Within HSE06 (partly with r²SCAN force constants) + T-matrix and Boltzmann transport, a Sb-on-Zn substitution in zinc telluride (ZnTe) (F-43m, cubic) (1×10²⁰ cm⁻³ of defects in the +1 charge state, neglecting phonon-carrier scattering) (remark: the same calculation in r2SCAN missed its lab check on dopants that give free carriers; the defect's scattering is probably a little low; from a small supercell, whose images affect the defect strongly) is found to have a mean inverse phonon lifetime at 0.5 THz from defect-induced force-constant changes alone of 1.8 ns⁻¹, a mean inverse phonon lifetime at 1 THz from defect-induced force-constant changes alone of 180 ns⁻¹, a mean inverse phonon lifetime at 1.5 THz from defect-induced force-constant changes alone of 63 ns⁻¹ and a mean inverse phonon lifetime at 2 THz from defect-induced force-constant changes alone of 38 ns⁻¹.

A B interstitial defect in wurtzite ZnO (P63mc, hexagonal) (1×10²⁰ cm⁻³ of defects in the +3 charge state, neglecting phonon-carrier scattering) was studied in HSE06 (partly with r²SCAN force constants) + T-matrix and Boltzmann transport (remark: the same calculation in r2SCAN missed its lab check on dopants that give free carriers; the defect's scattering is probably a little low; rough, as an atom is too loosely held to be harmonic), where its mean inverse phonon lifetime at 1.5 THz from defect-induced force-constant changes alone equals 84 ns⁻¹, its mean inverse phonon lifetime at 2 THz from defect-induced force-constant changes alone equals 110 ns⁻¹, its mean inverse phonon lifetime at 3 THz from defect-induced force-constant changes alone equals 140 ns⁻¹ and its mean inverse phonon lifetime at 4 THz from defect-induced force-constant changes alone equals 150 ns⁻¹.